r²SCAN+rVV10 run on Cs2CdGeTe4 [I-42m] finished: bulk modulus = 20 GPa
r2SCAN run on MoZnB [Cmcm] finished: bulk modulus = 188 GPa
r2SCAN run on rhombohedral silver tantalate (AgTaO3) [R-3c] finished: bulk modulus = 194 GPa
r2SCAN run on rhombohedral Li4PdHg2Cd intermetallic [R3m] finished: bulk modulus = 51 GPa
r²SCAN+rVV10 run on Ba2OI2 [Ibam] finished: bulk modulus = 28 GPa
r2SCAN run on tetragonal lithium chromium hafnium nitride (LiCrHf2N4) [I-4m2] finished: bulk modulus = 222 GPa
r2SCAN run on tetragonal scheelite bismuth vanadium tetraoxide [I4_1/a] finished: bulk modulus = 138 GPa [experiment: BiVO4 (C2/c): bulk modulus = 150 GPa]
r2SCAN run on Cs2Rb2(N3)3Cl [Pn-3] finished: bulk modulus = 19 GPa
PBEsol run on rhombohedral Li2Mg2In intermetallic [R-3m] finished: bulk modulus = 35 GPa
r2SCAN run on β-tricalcium dinitride finished: bulk modulus = 77 GPa
r2SCAN run on hexagonal radium thorium nitride (RaThN2) [P6_3/mmc] finished: bulk modulus = 111 GPa
r2SCAN run on alpha-quartz silicon(IV) oxide finished: bulk modulus = 38 GPa [experiment: bulk modulus = 38 GPa (quartz, 300 K)]
r2SCAN run on quaternary Heusler MnFeCoSi finished: bulk modulus = 238 GPa
r2SCAN run on tetragonal barium zinc sulfide (BaZn3S4) [I-4m2] finished: bulk modulus = 68 GPa
r2SCAN run on orthorhombic potassium pentafluorotellurate(IV) (KTeF5) [Pbcm] finished: bulk modulus = 15 GPa
r²SCAN+rVV10 run on monoclinic Cs3BP2 [P2_1/c], no spin finished: bulk modulus = 15 GPa
r2SCAN run on tetragonal Yb2InSn2 intermetallic [P4bm] finished: bulk modulus = 48 GPa
PBEsol run on Nb6SnBi [Pm-3] finished: bulk modulus = 176 GPa
r2SCAN run on BaCeN2 [P63/mmc] finished: bulk modulus = 114 GPa
r2SCAN run on CrB-type zirconium monosilicide finished: bulk modulus = 150 GPa
r2SCAN run on orthorhombic zirconium(IV) oxide (ZrO2) [Pbcn] finished: bulk modulus = 142 GPa [experiment: ZrO2 (phase not stated): bulk modulus = 212 GPa]
r2SCAN run on monoclinic BaTeF6 [Pm] finished: bulk modulus = 36 GPa
r2SCAN run on BiO2 [C2/c] finished: bulk modulus = 79 GPa
r2SCAN run on hexagonal praseodymium palladium silicide (PrPd6Si4) [P-6m2] finished: bulk modulus = 168 GPa